Simulation summary

| Compound | Space group | System | measured | Method | Remark | Result |
|---|---|---|---|---|---|---|
| RuRh$_2$ intermetallic | P-3m1 | (11-20) facet, 6.7 Å film | - | BLYP | doubtful: it includes the strain energy of another functional's geometry | γ$_{surf}$ 1.92 J/m2 |
| Ti2RhS4 | C2/m | - | - | PET-MAD-S 1.6 (machine-learned potential) | - | Voigt–Reuss–Hill shear modulus 54.57 GPa; Hill Young's modulus E$_H$ 137.9 GPa; Poisson's ratio ν$_H$ in the Hill approximation 0.264; polycrystalline longitudinal sound velocity 6.022 km s⁻¹; polycrystalline shear wave velocity 3.410 km s⁻¹; Debye temperature derived from elastic moduli 443.2 K |
| 15R-SiC | - | W-for-Si substitution (W$_{\mathrm{Si}}$) (site 4 of 5), 1 in 35 | undoped SiC (15R, R3m): band gap = 2.99 eV (indirect) | OFR2 | - | calculated widest DOS gap near the Fermi level E$_F$ 1.323 eV; calculated energy gap between occupied and unoccupied states 0.407 eV |
| barium copper oxide Ba$_2$CuO$_3$ | Immm | Ce-for-Ba substitution (Ce$_{\mathrm{Ba}}$), 1 in 10 | - | PBEsol | - | density of states within about 0.4 eV of the Fermi energy 0.402 states/eV per atom |